Computed values

Formula	System	Functional	Remark	Result
free-standing (-111) slab of monoclinic (P21/c) HfO2 with 5 cation layers	added O coverage of 1 per 44 Å² on each face, bound as peroxide	LDA on r2SCAN+rVV10 geometries	not checked against measurements	surface energy per unit area (mean of both faces, relative to the crystal and free O2 at 0 K) 1.33 J/m²; E_form from bulk monoclinic P21/c and free molecular O2 at 0 K 361.8 meV per cation; ΔE_rxn for bare film + O2 → surface peroxide, per O added (negative if exothermic) -0.179 eV; absolute vacuum-level difference between the two surfaces 0.00 eV
freestanding ZrO2 membrane with (100) faces and 8 cation layers, derived from the tetragonal P42/nmc polymorph	3 adsorbed HF per face per 37 Å² surface unit cell, indices based on a 3.6 × 3.6 × 5.2 Å unit cell	PBEsol on r2SCAN+rVV10 geometries	not checked against measurements; it may have no barrier to the lower form; only metastable	surface energy per unit area (mean of both faces, relative to the crystal and free HF at 0 K) -0.80 J/m²; E_form from bulk monoclinic P21/c and free molecular HF at 0 K -155.9 meV per cation
free-standing (110) slab of monoclinic (P21/c) Hf0.5Zr0.5O2 with 8 cation layers	Hf/Zr/Hf/Zr plane sequence, 3 substitutional NH on O sites per side per 38 Å² cell	r2SCAN on r2SCAN+rVV10 geometries	not checked against measurements	surface energy per unit area (mean of both faces, relative to the crystal and free NH3 and H2O at 0 K) 3.01 J/m²; formation energy relative to bulk monoclinic P21/c and gas-phase NH3 and H2O at 0 K 897.3 meV per cation; bulk energy of the parent phase with respect to monoclinic P21/c bulk 0.3 meV per cation; E_sub per O replaced by NH (referenced to the clean slab, NH3 consumed, H2O formed, negative if favored) 1.140 eV